First-principles data

DFT (PBEsol) predicts that Zr2CuSn [P4/mmm] has a formation energy per atom of -0.35 eV atom⁻¹.